First-principles data

Na6LiAgS4 (C2/m), -2% biaxial strain in the (010) plane | PBEsol | longest Na bond length in the first coordination shell: 3.567 angstrom | lattice strain Δd/d<sub>0</sub> of the (010) planes: 1.970 %